{"formula": "ScInGa2O6", "sg": "R3, No. 146", "xc": "DFT-PBEsol", "remark": "doubtful: it includes the strain energy of another functional's geometry", "formation enthalpy [eV per atom]": -2.23}
{"formula": "Pb2ZnSe3", "sg": "P3m1, No. 156", "xc": "MACE-MPA-0 (machine-learned potential)", "formation enthalpy [eV per atom]": -0.48}
{"formula": "Pt2Pd3Ge2Sn3", "sg": "P3m1, No. 156", "xc": "optB86b-vdW", "remark": "doubtful: it includes the strain energy of another functional's geometry", "formation enthalpy [eV per atom]": -0.19}
{"formula": "Nb3Mo3Co7", "sg": "R3m, No. 160", "xc": "DFT (LDA)", "formation enthalpy [eV per atom]": -0.21}
{"formula": "YSc2Ga2N5", "sg": "R3m", "xc": "rSCAN", "remark": "doubtful: it includes the strain energy of another functional's geometry", "formation enthalpy [eV per atom]": -1.29}
{"formula": "GaBSb2", "sg": "R3m, No. 160", "xc": "DFT-PBEsol", "formation enthalpy [eV per atom]": 0.29}
{"formula": "Ir4CoCu4Al7", "sg": "Cmm2, No. 35", "xc": "MACE-MPA-0 (machine-learned potential)", "formation enthalpy [eV per atom]": -0.54}
{"formula": "zinc-blende SiGe", "xc": "r2SCAN+SOC", "remark": "doubtful: it includes the strain energy of another functional's geometry", "formation enthalpy [eV per atom]": 0.01}